| Formula | Symmetry | System | Method | Remark | Result | observed |
|---|---|---|---|---|---|---|
| CdHg4Te5 | I-4m2 | - | Stillinger-Weber (force field) | - | Voigt–Reuss–Hill shear modulus 15.44 GPa; Young's modulus (Voigt–Reuss–Hill average) 41.31 GPa; elastic constant C11 65.03 GPa; elastic constant C12 27.51 GPa; elastic constant C13 34.60 GPa; elastic constant C33 57.84 GPa | Hg0.8Cd0.2Te (alloy, F-43m): Young's modulus = 48.1 GPa (single crystal, (111) face, Bridgman-grown) |
| L12 Au₃Ag | Pm3̄m | - | PET-OMat-S (machine-learned potential) | - | Voigt–Reuss–Hill shear modulus 17.55 GPa; Young's modulus (Voigt–Reuss–Hill average) 50.25 GPa; elastic constant C11 135.6 GPa; elastic constant C12 115.9 GPa; elastic constant C44 25.85 GPa; Hill-averaged Poisson ratio 0.432 | - |
| ZrTaNb₂N₄ | Pmm2 | - | SevenNet-l3i5 (machine-learned potential) | - | Voigt–Reuss–Hill shear modulus 145.5 GPa; Young's modulus (Voigt–Reuss–Hill average) 374.4 GPa | - |
| Ge₂SSe | P4/mmm | - | PET-OMat-S (machine-learned potential) | - | Voigt–Reuss–Hill shear modulus 34.25 GPa; Young's modulus (Voigt–Reuss–Hill average) 88.06 GPa; elastic constant C11 110.8 GPa; elastic constant C12 70.23 GPa; elastic constant C13 23.38 GPa; elastic constant C33 160.3 GPa | - |
| Hg₅S₂Se₃ | I4̄m2 | - | DFT (PBE) | doubtful | Voigt–Reuss–Hill shear modulus 13.88 GPa; Young's modulus (Voigt–Reuss–Hill average) 37.78 GPa; elastic constant C11 69.97 GPa; elastic constant C12 26.13 GPa; elastic constant C13 40.04 GPa; elastic constant C33 55.29 GPa | - |
| Ca₂TiPtO₆ | C2/m | - | MACE-MPA-0+D3(BJ) (machine-learned potential) | - | Voigt–Reuss–Hill shear modulus 82.98 GPa; Young's modulus (Voigt–Reuss–Hill average) 214.2 GPa; Hill-averaged Poisson ratio 0.291; longitudinal wave speed cL in a polycrystal 6.756 km/s; isotropic aggregate VS 3.668 km/s; Debye temperature from elastic constants 543.2 K | - |
| Se (elemental selenium) | Pm3̄m | - | SevenNet-l3i5 (machine-learned potential) | - | Voigt–Reuss–Hill shear modulus 10.00 GPa; Young's modulus (Voigt–Reuss–Hill average) 28.74 GPa; elastic constant C11 99.00 GPa; elastic constant C12 66.04 GPa; elastic constant C44 7.06 GPa; Hill-averaged Poisson ratio 0.438 | Se (amorphous): Young's modulus = 10.3 GPa (293 K), Poisson's ratio = 0.33; Se (gray, P3121): shear modulus = 6.46 GPa |
| Hf₂V₃N₅ | R3̄m | - | MACE-MPA-0 (machine-learned potential) | - | Voigt–Reuss–Hill shear modulus 119.3 GPa; Young's modulus (Voigt–Reuss–Hill average) 309.1 GPa; elastic constant C11 387.5 GPa; elastic constant C12 167.8 GPa; elastic constant C13 185.9 GPa; elastic constant C33 424.6 GPa | - |
| Mg₃ZnO₄ | P3m1 | - | MACE-MPA-0 (machine-learned potential) | - | Voigt–Reuss–Hill shear modulus 47.73 GPa; Young's modulus (Voigt–Reuss–Hill average) 126.7 GPa; elastic constant C11 195.5 GPa; elastic constant C12 103.5 GPa; elastic constant C13 75.43 GPa; elastic constant C33 200.0 GPa | - |
| Al₄InN₅ | R3̄m | - | DFT (PBEsol) | - | Voigt–Reuss–Hill shear modulus 177.9 GPa; Young's modulus (Voigt–Reuss–Hill average) 428.5 GPa; elastic constant C11 514.0 GPa; elastic constant C12 127.9 GPa; elastic constant C13 76.36 GPa | - |
| Cu₂CoSiTe₄ | I4̄2m | - | PET-OMat-S (machine-learned potential) | not the ground state | Voigt–Reuss–Hill shear modulus 17.75 GPa; Young's modulus (Voigt–Reuss–Hill average) 47.54 GPa; elastic constant C11 64.15 GPa; elastic constant C12 42.32 GPa; elastic constant C13 41.07 GPa; elastic constant C33 66.07 GPa | - |
| Na₂TaNbO₆ | R3 | - | SevenNet-0 (machine-learned potential) | - | Voigt–Reuss–Hill shear modulus 51.42 GPa; Young's modulus (Voigt–Reuss–Hill average) 133.6 GPa; elastic constant C11 199.2 GPa; elastic constant C12 70.35 GPa; elastic constant C13 69.20 GPa; elastic constant C33 184.5 GPa | - |
| RbK₅I₆ | C2/m | - | MACE-MPA-0+D3(BJ) (machine-learned potential) | - | Voigt–Reuss–Hill shear modulus 6.41 GPa; Young's modulus (Voigt–Reuss–Hill average) 16.57 GPa | - |
| MoSSe | P-3m1 | - | PET-OMAD-S+D3(BJ) (machine-learned potential) | - | Voigt–Reuss–Hill shear modulus 45.06 GPa; Young's modulus (Voigt–Reuss–Hill average) 112.9 GPa; elastic constant C11 223.7 GPa; elastic constant C12 65.17 GPa; elastic constant C13 28.49 GPa; elastic constant C33 83.78 GPa | - |
| H2FeO2 | P-3m1 | - | r²SCAN+rVV10 | - | Voigt–Reuss–Hill shear modulus 34.71 GPa; Young's modulus (Voigt–Reuss–Hill average) 87.85 GPa; elastic constant C11 136.9 GPa; elastic constant C12 55.80 GPa; elastic constant C13 31.25 GPa; elastic constant C33 80.52 GPa | - |
| PtPdSi | F4̄3m | - | PET-OMat-S (machine-learned potential) | - | Voigt–Reuss–Hill shear modulus 35.25 GPa; Young's modulus (Voigt–Reuss–Hill average) 99.01 GPa; elastic constant C11 207.2 GPa; elastic constant C12 155.3 GPa; elastic constant C44 43.30 GPa; Hill-averaged Poisson ratio 0.404 | - |
| ZrPtGe | F4̄3m | - | PET-MAD-S 1.6 (machine-learned potential) | - | Voigt–Reuss–Hill shear modulus 52.71 GPa; Young's modulus (Voigt–Reuss–Hill average) 140.8 GPa; elastic constant C11 193.8 GPa; elastic constant C12 117.2 GPa; elastic constant C44 65.28 GPa; Hill-averaged Poisson ratio 0.336 | - |
| RuSe2 | Pnnm | on the lattice of FeSe2 | PET-MAD-S 1.6 (machine-learned potential) | - | Voigt–Reuss–Hill shear modulus 115.6 GPa; Young's modulus (Voigt–Reuss–Hill average) 298.6 GPa; Hill-averaged Poisson ratio 0.292; longitudinal wave speed cL in a polycrystal 6.735 km/s; isotropic aggregate VS 3.651 km/s; Debye temperature from elastic constants 476.1 K | - |
| Hg6S5Se | P3m1 | - | DFT (PBEsol) | doubtful | Voigt–Reuss–Hill shear modulus 14.53 GPa; Young's modulus (Voigt–Reuss–Hill average) 40.24 GPa; elastic constant C11 78.43 GPa; elastic constant C12 53.65 GPa; elastic constant C13 42.29 GPa; elastic constant C33 90.59 GPa | - |
| Tl₂InGaSe₄ | I4̄2m | - | DFT (PBEsol) | - | Voigt–Reuss–Hill shear modulus 15.15 GPa; Young's modulus (Voigt–Reuss–Hill average) 39.23 GPa; elastic constant C11 48.19 GPa; elastic constant C12 19.65 GPa; elastic constant C13 18.72 GPa | - |
| MnCoPd₃Fe₃ | Pmm2 | - | SevenNet-l3i5 (machine-learned potential) | - | Voigt–Reuss–Hill shear modulus 55.02 GPa; Young's modulus (Voigt–Reuss–Hill average) 148.6 GPa; Hill-averaged Poisson ratio 0.351; longitudinal wave speed cL in a polycrystal 5.095 km/s; isotropic aggregate VS 2.444 km/s; Debye temperature from elastic constants 343.3 K | - |
| CsSn₂AsBr₂ | P6̄m2 | - | DFT (PBEsol) | - | Voigt–Reuss–Hill shear modulus 12.30 GPa; Young's modulus (Voigt–Reuss–Hill average) 32.53 GPa; elastic constant C11 37.31 GPa; elastic constant C12 22.59 GPa; elastic constant C13 25.27 GPa; elastic constant C33 63.52 GPa | - |
| rhombohedral potassium metaniobate | R3m | - | WC | - | Voigt–Reuss–Hill shear modulus 58.10 GPa; Young's modulus (Voigt–Reuss–Hill average) 153.8 GPa; Hill-averaged Poisson ratio 0.323; longitudinal wave speed cL in a polycrystal 6.915 km/s; isotropic aggregate VS 3.534 km/s; Debye temperature from elastic constants 503.3 K | - |
| V₆FePt | Pm3̄ | - | SevenNet-l3i5 (machine-learned potential) | - | Voigt–Reuss–Hill shear modulus 55.08 GPa; Young's modulus (Voigt–Reuss–Hill average) 152.3 GPa; elastic constant C11 284.6 GPa; elastic constant C12 182.2 GPa; elastic constant C44 57.83 GPa; Hill-averaged Poisson ratio 0.383 | - |
| Rb₂PdI₆ (rubidium hexaiodopalladate(IV)) | Fm3̄m | - | DFT (r2SCAN) | - | Voigt–Reuss–Hill shear modulus 5.32 GPa; Young's modulus (Voigt–Reuss–Hill average) 13.89 GPa; elastic constant C11 16.15 GPa; elastic constant C12 9.85 GPa; elastic constant C44 7.54 GPa; Hill-averaged Poisson ratio 0.306 | - |
| B2Al3P4As | R3m | - | PET-MAD-S 1.6 (machine-learned potential) | - | Voigt–Reuss–Hill shear modulus 63.09 GPa; Young's modulus (Voigt–Reuss–Hill average) 154.6 GPa; elastic constant C11 168.6 GPa; elastic constant C12 43.22 GPa; elastic constant C13 47.50 GPa; elastic constant C33 242.1 GPa | - |
| YMn₂Sb₂ | P3̄m1 | - | PET-OMat-S (machine-learned potential) | - | Voigt–Reuss–Hill shear modulus 8.20 GPa; Young's modulus (Voigt–Reuss–Hill average) 23.28 GPa; elastic constant C11 82.22 GPa; elastic constant C12 35.33 GPa; elastic constant C13 32.56 GPa; elastic constant C33 73.69 GPa | - |
| LaAs (lanthanum monoarsenide) | P6₃/mmc | started as NiAs type | DFT (PBEsol) | - | Voigt–Reuss–Hill shear modulus 33.75 GPa; Young's modulus (Voigt–Reuss–Hill average) 86.57 GPa; energy difference ΔE vs. the rock salt (B1) structure 218.6 meV atom⁻¹; average vF 3.389 10⁵ m/s | - |
| Al4PAs2Sb | Aem2 | - | PET-MAD-S 1.6+D3(BJ) (machine-learned potential) | - | Voigt–Reuss–Hill shear modulus 38.44 GPa; Young's modulus (Voigt–Reuss–Hill average) 96.65 GPa; largest normal-mode wavenumber at the simulation cell's Brillouin-zone center 403.0 cm^-1; ΔE relative to the Pmm2 configuration 5.922 meV atom⁻¹ | - |
| Lu₄Y₂O₉ | R3 | - | MACE-MPA-0 (machine-learned potential) | - | Voigt–Reuss–Hill shear modulus 52.25 GPa; Young's modulus (Voigt–Reuss–Hill average) 141.2 GPa; elastic constant C11 269.9 GPa; elastic constant C12 150.2 GPa; elastic constant C13 106.5 GPa; elastic constant C33 197.2 GPa | - |
| Ta₃Mo₃C₄Si₂ | P3̄m1 | - | SevenNet-l3i5 (machine-learned potential) | - | Voigt–Reuss–Hill shear modulus 70.86 GPa; Young's modulus (Voigt–Reuss–Hill average) 190.2 GPa; elastic constant C11 292.5 GPa; elastic constant C12 156.0 GPa; elastic constant C13 171.4 GPa; elastic constant C33 230.7 GPa | - |
| Hf₄Ti₂SiGeO₁₆ | P4̄m2 | - | MACE-MPA-0+D3(BJ) (machine-learned potential) | - | Voigt–Reuss–Hill shear modulus 67.12 GPa; Young's modulus (Voigt–Reuss–Hill average) 182.2 GPa; elastic constant C11 368.6 GPa; elastic constant C12 93.92 GPa; elastic constant C13 145.0 GPa; elastic constant C33 423.2 GPa | - |